r2SCAN meta-GGA predicts that RhPb (space group P6/mmm) has a theoretical band gap of 0.0 eV.
r²SCAN+U gives InWO₄ (indium tungsten oxide) (space group P2/c, No. 13) a theoretical band gap of 1.2 eV.
r2SCAN meta-GGA predicts that Nb₄AlC₂ (niobium aluminum carbide) (space group Cmcm, No. 63) has a theoretical band gap of 0.0 eV.
HSE06 hybrid DFT predicts that Mg₃Ge₂O₅(OH)₄ (space group P31m, No. 157) has a theoretical band gap of 4.8 eV.